First-principles data

TiP (Fm-3m), on the lattice of ScP by r²SCAN => electronic density of states near the Fermi level (within about 0.2 eV) 0.912 states/eV per atom, mean Fermi speed 4.158 10⁵ m/s, Hill shear modulus 52.21 GPa, Young's modulus (Voigt–Reuss–Hill average) 120.4 GPa, elastic stiffness constant C11 123.4 GPa, elastic stiffness constant C12 25.18 GPa
HfN (P-62m) by r²SCAN (remark: doubtful: the average over energy may be far from the value at the Fermi level itself, and can even change the other way) => electronic density of states near the Fermi level (within about 0.2 eV) 0.528 states/eV per atom
tetragonal CuSnSb2 (I-42d) by HSE => electronic density of states near the Fermi level (within about 0.2 eV) 0.464 states/eV per atom
Lu4FeMg3 (P4/mmm), on the lattice of Lu4FeZn3 by r2SCAN+rVV10 => electronic density of states near the Fermi level (within about 0.2 eV) 0.724 states/eV per atom
trigonal SnTaMoS6 (P3m1), at 1.5 GPa by M06-SX => electronic density of states near the Fermi level (within about 0.2 eV) 0.177 states/eV per atom
orthorhombic Ti2Pd3NiGe3 (Amm2), -1.5% biaxial strain in the (001) plane by GGA-PBEsol => electronic density of states near the Fermi level (within about 0.2 eV) 0.934 states/eV per atom, strain energy per atom 5.614 meV/atom, average of the two in-plane principal stresses (tension taken as positive) -3.784 GPa
UCoGa (P-62m) by r²SCAN (remark: doubtful) => electronic density of states near the Fermi level (within about 0.2 eV) 0.706 states/eV per atom, spin polarisation in the vicinity of the Fermi level 8.45 %, highest spin magnetic moment among all atomic sites 1.810 Bohr magnetons
rhombohedral Au4B (R-3m) by SCAN+rVV10 => electronic density of states near the Fermi level (within about 0.2 eV) 0.321 states/eV per atom
tetragonal Cr3Hf4 (I4/mmm) by r²SCAN => electronic density of states near the Fermi level (within about 0.2 eV) 1.048 states/eV per atom, spin polarisation in the vicinity of the Fermi level -3.49 %, highest spin magnetic moment among all atomic sites 2.835 Bohr magnetons
tetragonal Ir3Co (I4/mmm) by WC => electronic density of states near the Fermi level (within about 0.2 eV) 1.210 states/eV per atom, mean Fermi speed 4.266 10⁵ m/s, spin polarisation in the vicinity of the Fermi level 2.26 %, highest spin magnetic moment among all atomic sites 0.914 Bohr magnetons
tetragonal Pt3Ge (I4/mcm), at 9 GPa by OFR2 (remark: doubtful: the average over energy may be far from the value at the Fermi level itself, and can even change the other way) => electronic density of states near the Fermi level (within about 0.2 eV) 0.241 states/eV per atom
Sc5As4Se (Immm) by MS0 => electronic density of states near the Fermi level (within about 0.2 eV) 0.189 states/eV per atom
Ti5Li3 (P4/mmm) by GGA-PBEsol => electronic density of states near the Fermi level (within about 0.2 eV) 0.961 states/eV per atom, Hill shear modulus 12.38 GPa, Young's modulus (Voigt–Reuss–Hill average) 34.06 GPa, elastic stiffness constant C11 92.69 GPa, elastic stiffness constant C12 20.61 GPa, elastic stiffness constant C13 29.15 GPa
trigonal LiYbAu2P2 (P-3m1) by DFT-LDA (remark: doubtful: differences from other cells or methods may come from unequal k-meshes, smearings or other settings) => electronic density of states near the Fermi level (within about 0.2 eV) 0.083 states/eV per atom
tetragonal Sc3Au2Ag (P4/mmm) by GGA-PBEsol => electronic density of states near the Fermi level (within about 0.2 eV) 0.782 states/eV per atom, Hill shear modulus 41.43 GPa, Young's modulus (Voigt–Reuss–Hill average) 110.2 GPa, elastic stiffness constant C11 144.9 GPa, elastic stiffness constant C12 90.96 GPa, elastic stiffness constant C13 88.08 GPa
orthorhombic MgRhCuZn (Pmmm) by r²SCAN => electronic density of states near the Fermi level (within about 0.2 eV) 0.262 states/eV per atom, mean Fermi speed 6.991 10⁵ m/s